When initially bare Al(110), after adsorbing 13.3 F per nm² (0.90 nm² cell) is calculated with r2SCAN+rVV10 (remark: a rebuilt layer, which a real surface needn't reach), the broken back-bond count per simulation cell is 28.

When the surface of amorphous InGaZnO₄, initially clean, with HCl adsorbed at an areal density of 1.7 nm⁻² (1.16 nm² cell) is calculated with r2SCAN+rVV10 (remark: a rebuilt layer, which a real surface needn't reach; one patch of a glass that a learned potential made), the broken back-bond count per simulation cell is 1.

When MgO(111) pre-fluorinated to 13.1 bridging F/nm², with 3.3 O/nm² subsequently replaced at 2 F per O (0.92 nm² cell) is calculated with r2SCAN+rVV10 (remark: a rebuilt layer, which a real surface needn't reach), the broken back-bond count per simulation cell is 3.

We ran r2SCAN+rVV10 on the otherwise clean, siloxane-terminated (0001) surface of α-quartz SiO₂ at an adsorbed HF coverage of 2.8 nm⁻² (1.44 nm² cell) (remark: a rebuilt layer, which a real surface needn't reach) and found that its broken back-bond count per simulation cell is 4.

When initially bare TiN(100), after adsorbing 5.6 Br per nm² (0.71 nm² cell) is calculated with r2SCAN+rVV10, the broken back-bond count per simulation cell is 0.0.

When the clean AlN(10-10) surface after uptake of 19.4 H atoms/nm² (0.93 nm² cell) is calculated with r2SCAN+rVV10 (remark: a rebuilt layer, which a real surface needn't reach), the broken back-bond count per simulation cell is 4.

When hydroxylated m-HfO₂ (-111) surface, terminal OH density 2.3 nm⁻² and bridging OH density 2.3 nm⁻², following replacement of 4.6 OH nm⁻² by Br (1.31 nm² cell) is calculated with r2SCAN+rVV10, the broken back-bond count per simulation cell is 0.0.

When Si(111), with one H on each top Si atom, after replacing 0.9 H per nm² by F (1.15 nm² cell) is calculated with r2SCAN+rVV10, the broken back-bond count per simulation cell is 0.0.

When initially bare α-Al2O3(0001), after replacing 5.1 O per nm² by 2 F each (1.37 nm² cell) is calculated with r2SCAN+rVV10, the broken back-bond count per simulation cell is 0.0.

We ran r2SCAN+rVV10 on Si₀.₅Ge₀.₅(100)-(2×1), with one H on each dimer atom, after replacing 6.5 H per nm² by Cl (1.23 nm² cell) (remark: one random arrangement of the alloy) and found that its broken back-bond count per simulation cell is 0.0.

We ran r2SCAN+rVV10 on β-Si₃N₄(0001) with 6.0 × 10¹⁴ F/cm² and 6.0 × 10¹⁴ NH/cm², after taking up 0.7 × 10¹⁴ HF/cm² (1.50 nm² cell) and found that its broken back-bond count per simulation cell is 0.0.

We ran r2SCAN+rVV10 on the clean NiAl(110) surface after uptake of 13.0 S atoms/nm² (0.92 nm² cell) (remark: a rebuilt layer, which a real surface needn't reach) and found that its broken back-bond count per simulation cell is 30.

When H-covered Ir(100) at a coverage of 27.2 H atoms/nm², starting from the clean surface (1.18 nm² cell) is calculated with r2SCAN+rVV10, the broken back-bond count per simulation cell is 0.0.

We ran r2SCAN+rVV10 on initially bare Ni(100), after adsorbing 4.2 N per nm² (0.96 nm² cell) (remark: its electronic state is in doubt) and found that its broken back-bond count per simulation cell is 0.0.

When (010)-oriented β-Ga₂O₃ with a hydroxylated surface (5.8 terminal and 5.8 bridging OH/nm² before exchange) on which bromine has displaced 11.6 OH/nm² (1.37 nm² cell) is calculated with r2SCAN+rVV10 (remark: a rebuilt layer, which a real surface needn't reach), the broken back-bond count per simulation cell is 8.

We ran r2SCAN+rVV10 on hydroxylated bixbyite In₂O₃ (111) surface, bridging OH density 3.4 nm⁻², following replacement of 3.4 OH nm⁻² by F (1.78 nm² cell) and found that its broken back-bond count per simulation cell is 0.0.

We ran r2SCAN+rVV10 on S-covered Ru(0001) at a coverage of 7.9 S atoms/nm², starting from the clean surface (0.76 nm² cell) and found that its broken back-bond count per simulation cell is 0.0.

When N-covered Mo(100) at a coverage of 7.6 N atoms/nm², starting from the clean surface (0.79 nm² cell) is calculated with r2SCAN+rVV10 (remark: r2SCAN+rVV10's magnetism here may be an artefact), the broken back-bond count per simulation cell is 0.0.

When H-covered Cu(111) at a coverage of 9.1 H atoms/nm², starting from the clean surface (0.66 nm² cell) is calculated with r2SCAN+rVV10, the broken back-bond count per simulation cell is 0.0.

We ran r2SCAN+rVV10 on the previously adsorbate-free (-111) face of monoclinic-phase ZrO₂ in which 6.8 oxygen atoms per nm² have been exchanged for sulfur (1.33 nm² cell) and found that its broken back-bond count per simulation cell is 0.0.

We ran r2SCAN+rVV10 on Br-substituted anatase TiO₂(101), with 0.9 O/nm² of the initially bare surface replaced by 2 Br per O (1.16 nm² cell) and found that its broken back-bond count per simulation cell is 0.0.

When H-covered W(110) at a coverage of 7.1 H atoms/nm², starting from the clean surface (0.85 nm² cell) is calculated with r2SCAN+rVV10, the broken back-bond count per simulation cell is 0.0.

When hydroxylated wz-ZnO(0001) with a bridging OH density of 5.6 nm⁻², after HCl adsorption to 0.9 nm⁻² (1.08 nm² cell) is calculated with r2SCAN+rVV10 (remark: a rebuilt layer, which a real surface needn't reach; the polar slab has an unscreened field), the broken back-bond count per simulation cell is 5.